Compound; Symmetry; System; Functional; Remark; Result
Sc2Pd4ZnIn; R-3m; Ta substituting for Sc, 1 in 8; WC; -; density of states within about 0.4 eV of the Fermi level 0.557 states/eV per atom
Sn₄GeSi₉; No. 8; neutral tin vacancy defect (site 2 of 4), 42-site supercell; HSE12s; -; density of states within about 0.4 eV of the Fermi level 0.144 states/eV per atom
CoPt3; Pmmm; Ir substituting for Co, 1 in 8; DFT (PBEsol); -; "density of states within about 0.4 eV of the Fermi level 1.257 states/eV per atom; spin polarisation near the Fermi level -21.77 %; net spin moment of the cell 20.51 μB; largest spin moment on one atom 2.008 μB"
D019 Ti₃Sn; -; substitutional platinum on the tin site, x_Pt = 8.33%; hybrid DFT (HSE06); doubtful: the average over energy may be far from the value at the Fermi level itself, and can even change the other way; density of states within about 0.4 eV of the Fermi level 0.716 states/eV per atom
CaF2-type CoSi₂; -; substitutional titanium on the silicon site, 1 in every 16 substituted; DFT-LDA; -; density of states within about 0.4 eV of the Fermi level 0.406 states/eV per atom
Ti₆Pt₇Al₁₆; No. 225; substitutional indium on the aluminum site (13-fold site), 1 in every 16 substituted; DFT (PBEsol); -; density of states within about 0.4 eV of the Fermi level 0.348 states/eV per atom
FeAl₂; No. 123; -; SCAN+rVV10; -; "density of states within about 0.4 eV of the Fermi level 0.393 states/eV per atom; spin polarisation near the Fermi level -4.80 %; largest spin moment on one atom 1.535 μB"
Y₂Cu₂P₃; No. 2; -; r²SCAN+SOC; -; density of states within about 0.4 eV of the Fermi level 0.120 states/eV per atom
Ba4CuAu2; C2/m; -; hybrid DFT (HSE06); -; "density of states within about 0.4 eV of the Fermi level 0.643 states/eV per atom; shear modulus (Hill average) 9.56 GPa; Young's modulus (Hill average) 24.40 GPa; Poisson's ratio (Hill average) 0.275; longitudinal speed of sound in a polycrystal 2.304 km/s; transverse speed of sound in a polycrystal 1.283 km/s"
NiGa₂Al; No. 11; neutral aluminum vacancy defect, 24-site supercell; DFT (PBEsol); -; density of states within about 0.4 eV of the Fermi level 0.324 states/eV per atom
TaWSSe3; P3m1; Ga substituting for W (next to 6 Se), 1 in 6; DFT (r2SCAN); -; density of states within about 0.4 eV of the Fermi level 0.481 states/eV per atom
Ru₂RhAl₃; No. 164; neutral aluminum vacancy defect (next to 2 Rh and 6 Ru), 36-site supercell; DFT (PBEsol); -; density of states within about 0.4 eV of the Fermi level 0.705 states/eV per atom
LaBiRu₂O₆; No. 146; neutral oxygen vacancy defect (5-fold site), 30-site supercell; DFT (r2SCAN); doubtful: the average over energy may be far from the value at the Fermi level itself, and can even change the other way; density of states within about 0.4 eV of the Fermi level 0.643 states/eV per atom
Pd₃S; No. 63; substitutional phosphorus on the sulfur site, x_P = 25%; hybrid DFT (HSE06); -; density of states within about 0.4 eV of the Fermi level 0.343 states/eV per atom
TiRh2Pd; P4/mmm; -; DFT (PBEsol); -; density of states within about 0.4 eV of the Fermi level 0.811 states/eV per atom
Y₈GeAs₄S₃; No. 166; -; DFT-LDA; -; density of states within about 0.4 eV of the Fermi level 0.246 states/eV per atom